DFT results

LiSb (space group P4/mmm), Au substituting for Li, 1 in 16; DFT-LDA (remark: doubtful: it includes the strain energy of another functional's geometry); substitutional energy: 1.4 eV
Ge2HfSi3N8 (space group Pm); LAK (remark: doubtful: it includes the strain energy of another functional's geometry); ΔHf: -0.9 eV/atom
CsKMg₂F₆ (space group Fm3̄m); DFT (PBEsol); direction-averaged optical dielectric constant: 2.300; static refractive index n(0) averaged over directions: 1.517; signed birefringence (nε − nω): 0.000
InAlO₃ (space group R32), neutral Al-on-In antisite, 40-atom cell, from the pure elements; DFT-LDA; E_form: -3.6 eV